Simulation summary

| Formula | Space group | Theory | Result |
|---|---|---|---|
| monoclinic Cu2 Sc3 Zn4 | C2/m, no. 12 | r2SCAN | elastic constant (C11) 149 GPa; elastic constant (C12) 60.4 GPa; elastic constant (C13) 66.6 GPa; elastic constant (C22) 192 GPa; elastic constant (C23) 58.1 GPa; elastic constant (C33) 137 GPa |
| monoclinic Ge1 S2 Se1 Y4 | P2/m, no. 10 | r2SCAN | elastic constant (C46) 21.5 GPa |
| monoclinic Ge1 O9 P1 Pr3 | P2₁/c, no. 14 | r2SCAN | elastic constant (C46) -4.1 GPa |
| trigonal Ba3 Ge6 N2 O12 | P3̄, no. 147 | r2SCAN | elastic constant (C15) -13.6 GPa |
| triclinic Mn8 Mo1 Sc3 | P1, no. 1 | r2SCAN | elastic constant (C44) 64.4 GPa; elastic constant (C55) 59.8 GPa; elastic constant (C66) 59.9 GPa; elastic constant (C14) 8.6 GPa; elastic constant (C15) 2.6 GPa; elastic constant (C16) 1.8 GPa |
| monoclinic B4 Ba7 S13 | C2/c, no. 15 | r2SCAN+rVV10 | elastic constant (C46) -0.6 GPa |
| orthorhombic Mg1 Pt2 Sr2 | Immm, no. 71 | r2SCAN | elastic constant (C44) 24.4 GPa; elastic constant (C55) 31.2 GPa; elastic constant (C66) 35.1 GPa |
| monoclinic Rh2 Sb1 Si1 | P2₁/m, no. 11 | r2SCAN | elastic constant (C44) 81.4 GPa; elastic constant (C55) 99.7 GPa; elastic constant (C66) 86.1 GPa; elastic constant (C15) -17.0 GPa; elastic constant (C25) -13.2 GPa; elastic constant (C35) 19.5 GPa |